DFT results

## Ge dangling bond (backed by two Ge and one O) with added O near the interface of GeO2 on Ge(001), 0.8 angstroms inside the germanium from interface 1
TASK results
remark: one site in one model; shallow levels aren't counted; a lower structure may be missing; the passivant also bonds to other atoms; its depth differs with its charge
charge state stable for all Fermi levels in the Ge band gap: -1 e